transition-state theory with Eckart tunneling on ωB97M-V//ωB97X-D3(BJ) gives the abstraction In(CH3)3(g) + H(g) → In(CH2)(CH3)2(g) + H2(g) a high-pressure-limit log₁₀(reaction efficiency per collision) at 100 °C of -6.3, a high-pressure-limit log₁₀(reaction efficiency per collision) at 200 °C of -5.5, a high-pressure-limit log₁₀(reaction efficiency per collision) at 300 °C of -4.9 and a high-pressure-limit log₁₀(reaction efficiency per collision) at 400 °C of -4.4. transition-state theory with Eckart tunneling on ωB97M-V//ωB97X-D3(BJ) predicts that the gas-phase reaction Al(CH3)3 + Si(OH)(OSiH3)3 → Al(OSi(OSiH3)3)(CH3)2 + CH4 (second reactant: a molecular model of a lone silanol; surface modeled: silica) (remark: not checked against measurements; overstated, as the saddle lies below the reactants) has a high-pressure-limit log₁₀(reaction efficiency per collision) at 100 °C of -3.4, a high-pressure-limit log₁₀(reaction efficiency per collision) at 200 °C of -4.2, a high-pressure-limit log₁₀(reaction efficiency per collision) at 300 °C of -4.6 and a high-pressure-limit log₁₀(reaction efficiency per collision) at 400 °C of -4.9. transition-state theory with Eckart tunneling on ωB97M-V//ωB97X-D3(BJ) predicts that the exchange reaction TiI4(g) + Si2H6(g) → TiHI3(g) + SiH3SiH2I(g) (remark: not checked against measurements) has a high-pressure-limit log₁₀(reaction efficiency per collision) at 100 °C of -19.9, a high-pressure-limit log₁₀(reaction efficiency per collision) at 200 °C of -16.8, a high-pressure-limit log₁₀(reaction efficiency per collision) at 300 °C of -14.7 and a high-pressure-limit log₁₀(reaction efficiency per collision) at 400 °C of -13.3. transition-state theory with Eckart tunneling on ωB97M-V//ωB97X-D3(BJ) predicts that Co(CH2CHCH2)(CO)2 + H2O → CoH(CH2CHCH2)(OH)(CO)2 (gas phase, oxidative addition) (remark: this method missed its lab check on rates; may be far slower at low pressure) has a high-pressure-limit log₁₀(reaction efficiency per collision) at 100 °C of -25.0, a high-pressure-limit log₁₀(reaction efficiency per collision) at 200 °C of -20.7, a high-pressure-limit log₁₀(reaction efficiency per collision) at 300 °C of -17.8 and a high-pressure-limit log₁₀(reaction efficiency per collision) at 400 °C of -15.8. transition-state theory with Eckart tunneling on ωB97M-V//ωB97X-D3(BJ) gives the gas-phase ligand exchange WH2Cp2 + Zn(C2H5)2 → WH(C2H5)Cp2 + ZnH(C2H5) (remark: not checked against measurements; part of the path wasn't followed, so the barrier may be higher) a high-pressure-limit log₁₀(reaction efficiency per collision) at 100 °C of -24.5, a high-pressure-limit log₁₀(reaction efficiency per collision) at 200 °C of -20.7, a high-pressure-limit log₁₀(reaction efficiency per collision) at 300 °C of -18.3 and a high-pressure-limit log₁₀(reaction efficiency per collision) at 400 °C of -16.5. transition-state theory on rev-vdW-DF2//r2SCAN+rVV10 gives the reaction [C4H9S]* + MoCl5 → Cl* + [C4H9S]MoCl4 at a full inhibitor layer of butanethiol (bound by BuSH → C4H9S* + ½ H2; 6.1 per nm²), less one molecule per cell, on bare Cu(111) (1.48 nm² cell, gas at 10 Pa) (remark: not checked against measurements; each molecule is taken to wait as the bound ion; from a constrained structure, not a true saddle; the top may be a constrained point on the way into the layer; with estimated vibrations) a log10 of the reactive sticking probability at 400 °C of -0.6. transition-state theory with Eckart tunneling on ωB97M-V//ωB97X-D3(BJ) predicts that the gas-phase conversion of Al(CH3)2Cl to Al(CH3)2I via protonolysis by HI with release of HCl (remark: this method missed its lab check on rates) has a high-pressure-limit log₁₀(reaction efficiency per collision) at 100 °C of -5.1, a high-pressure-limit log₁₀(reaction efficiency per collision) at 200 °C of -4.8, a high-pressure-limit log₁₀(reaction efficiency per collision) at 300 °C of -4.6 and a high-pressure-limit log₁₀(reaction efficiency per collision) at 400 °C of -4.5. transition-state theory with Eckart tunneling on ωB97M-V//ωB97X-D3(BJ) gives the gas-phase oxidative addition PtCl2(CO) + NH3 → PtH(NH2)Cl2(CO) (remark: this method missed its lab check on rates; may be far slower at low pressure; the pair may be trapped as a complex) a high-pressure-limit log₁₀(reaction efficiency per collision) at 100 °C of -11.5, a high-pressure-limit log₁₀(reaction efficiency per collision) at 200 °C of -10.0, a high-pressure-limit log₁₀(reaction efficiency per collision) at 300 °C of -9.0 and a high-pressure-limit log₁₀(reaction efficiency per collision) at 400 °C of -8.3.